{"compound": "orthorhombic RbLiO", "space_group": "Pnma", "method": "PBE", "net magnetization [μB/atom]": 0.00}
{"compound": "monoclinic CoNi5Pt", "space_group": "Cm", "method": "r²SCAN", "net magnetization [μB/atom]": 0.86}